DFT results

DFT-PBEsol gives diffusion of Y along the (10-11)[1-210] symmetric tilt GB in hcp Ru (remark: the same calculation in r2SCAN missed its lab check) an energy of the substitutional Y above the most stable state of Y there of 0.00 eV and an energy of the pair of substitutional Y and a vacancy on Ru sites above the most stable state of Y there of 1.17 eV.
rev-vdW-DF2 predicts that a single nickel adatom on a bare RuO2(110) surface has a distance to the nearest O atom (at its lowest site) of 1.82 Å, a height above the clean surface's outermost atom (at its lowest site) of 1.11 Å, a Bader charge (at its lowest site) of 0.75 e and a magnitude of its Hirshfeld spin moment (at its lowest site) of 0.98 μB.
DD-PBE0 on HSE06 geometries predicts that P replacing Si paired with Ge replacing Si in beta-Si3N4 (charge 0, spin 1/2, about C1 symmetry, nucleus: P with 4 N at 1.57 to 1.67 Å, part of the defect, 3.07 Å from the atom with the most spin) (remark: this charge is never the stable one; the isotropic part lacks core polarization) has an isotropic ³¹P hyperfine coupling a of 159 MHz and an axial ³¹P hyperfine coupling b (A∥ = a + 2b) of 18.0 MHz.
PBEsol ΔSCF on r²SCAN+rVV10 geometries predicts that a surface Si atom (bonded to 3 C, and to O of the adsorbate; 0.1 Å below the adsorbate-free surface's top heavy atom) beside intact adsorbed EtOH on bare 4H-SiC(11-20) (coverage 0.93 per nm²) (remark: at best metastable, as a reacted form is lower) has a core-level Si 2p3/2 binding energy (from the vacuum level of the adsorbate-free surface, calibrated to one measured line) of 105.72 eV and a core-level Si 2p3/2 binding-energy shift (relative to the substrate's own line) of 0.16 eV.
DFT-r2SCAN gives cleavage through a sheet of Ca on Al sites in the (10-10) plane of AlN [P63mc] (wurtzite structure, 1.62 Ca per nm² or 1 per 4 primitive cells of the plane, neutral cell, cut between atomic planes 1.79 Å apart, with Al and N outermost on both sides) a rigid separation energy (rigidly separated, far apart) of 5.404 J/m².
rev-vdW-DF2 gives MoBr4(ads) on CO-precovered Mo(110) with a CO areal density of 10.7 × 10^14 cm⁻² (surface cell area 1.12 nm²) (remark: it may split as it lands; a ligand has nearly left the adsorbed molecule) a shortest bond from adsorbate Br to surface Mo of 2.65 Å and a longest Mo-Br bond length within the adsorbate of 3.10 Å.
r²SCAN + Landauer transport predicts that H segregated to the Σ3 (112)[1-10] coherent twin STGB in body-centred cubic W (interstitial site, solute coverage 1.36 atoms/nm²) (remark: this method missed its lab check on pure metals' clean boundaries; may not be converged) has a specific resistance added to the clean boundary's of -0.011 fΩ m², a specific resistance of 0.984 fΩ m², a mean electron reflection probability of 45.2 % and a Landauer conductance per area of 0.4591 ×10¹⁵ S/m².
r²SCAN-D4/SMD//B3LYP-D4 predicts that the aqueous cleavage of the Sn-O bond of Sn(OH)3-OZn(OH)(H2O)2 (a cluster model of an oxide of In, Ga, Zn or Sn, such as IGZO or ITO) by oxalic acid (microsolvated by 3 extra waters, 1 mol/L etchant, metal binds the entering ligand first) (remark: this method missed its lab check; includes the metal's uptake of water; the metal may hold too few waters; forms with a further bridge, which can be much lower, were left out) has a Gibbs energy of the reactant complex relative to the separated reactants (25 °C) of -138.3 kJ/mol, a Gibbs energy of the first transition state relative to the separated reactants (Sn-O forms, 25 °C) of -129.3 kJ/mol, a Gibbs energy of the first intermediate relative to the separated reactants (with the bond whole and a new group other than water on the metal, 25 °C) of -156.8 kJ/mol, a Gibbs energy of the second transition state relative to the separated reactants (Sn-O forms, 25 °C) of -133.9 kJ/mol, a Gibbs energy of the second intermediate relative to the separated reactants (with the bond whole and a new group other than water on the metal, 25 °C) of -196.7 kJ/mol and a Gibbs energy of the third transition state relative to the separated reactants (Sn-O forms, Sn-O breaks and H transfer, 25 °C) of -118.6 kJ/mol.
RPBE gives one Pt adatom on the Ag(111) surface biaxially compressed by 3% (remark: the same calculation in r2SCAN+rVV10 missed its lab check on metal adatoms) an adsorption energy from the free atom (negative if bound) of -3.131 eV.
DFT-HSE06 gives a H interstitial paired with Sc replacing Hf in monoclinic HfO2 [P21/c, No. 14] (charge +1, spin 1/2, about C1 symmetry, nucleus: O with 1 H at 1.84 Å, 2 Hf at 2.05 to 2.18 Å and 1 Sc at 2.11 Å, 2.69 Å from the atom with the most spin) a net p spin on the atom (in its PAW sphere) of 0.064 electrons.
ωB97X-D3(BJ) (ωB97X-V for some structures) predicts that the gas-phase formation of WO(SiHCl2)F3 and HF from WOF4 and SiH2Cl2 by silylation has an activation entropy at 298 K and 1 bar (from separated reactants, singlet path) of -152.9 J/(mol K) and a zero-point contribution to the activation enthalpy (from separated reactants, singlet path) of -4.7 kJ/mol.
DFT-r2SCAN predicts that a single interstitial Zn atom in a-La2O3 (EF at midgap) (remark: not checked against measurements; a learned potential made the glass) has a most stable charge state of 2 e.